crystal & case & functional & ⟨d⟩ of the stretching bonds [angstrom] \\
\hline
hydroxylated α-cristobalite SiO$_{2}$(101) (single silanols, 4.9 OH/nm²) & band of the O-C stretch of CH3 bonded to O (mixed with the Hf-O stretch of O bonded to C and Hf; the highest in wavenumber of 3 such; one mode per cell) at the reacting site before the step O-Hf(OMe)3* + H2S → O-Hf(OMe)2(SH)* + MeOH (earlier: Hf(OMe)4 monomer binds at O-H and loses OMe as MeOH), cell covering 1.6 square nanometres & rev-vdW-DF2 & 1.405 \\